Computed values

Re₄S₂Se₅Te [P3m1] by PBE+D3(BJ) → formation energy from the elements -0.14 eV atom⁻¹